Computed values

- Li4Fe3TeO12 (P2): r2SCAN+U formation enthalpy -1.50 eV atom⁻¹
- CsReBrCl3 (Ama2): r2SCAN+rVV10 formation enthalpy -1.33 eV atom⁻¹
- Cu$_2$Ba$_4$Si$_{21}$ (Ama2, orthorhombic): r2SCAN formation enthalpy -0.24 eV atom⁻¹
- Al$_3$In$_2$FeY$_3$ (P$\bar{6}$2m, hexagonal): r2SCAN formation enthalpy -0.47 eV atom⁻¹